* LaSc3InN5 [R3m]: DFT (r2SCAN) magnetization M 0.00 μB per atom
* CrZn3P4 [P21/c]: r2SCAN+rVV10 maximum magnetic moment on an individual atom 2.47 Bohr magnetons, magnetic polarization J 0.00 T, Fermi-level spin polarization magnitude 0.00 %, lowest energy among non-FM spin configurations, referenced to FM -126 meV per magnetic atom